Simulation summary

We ran GGA-PBE on orthorhombic ordered W$_{0.5}$Mo$_{0.5}$ (#65) ((100) in-plane biaxial strain of -1%) and found that its density of states at the Fermi level is 0.526 states/eV per atom, its mean Fermi speed is 8.014 10⁵ m/s, its total energy per atom referenced to zero strain is 5.613 meV/atom and its ⟨σ$_{∥}$⟩ (tension positive) is -5.623 GPa.
When zinc-blende ZnS (F-43m) (+2.25% shear strain between [001] and [110]) is calculated with Stillinger-Weber (force field), the total energy per atom referenced to zero strain is 0.750 meV/atom and the shearing stress (τ) is 0.549 GPa.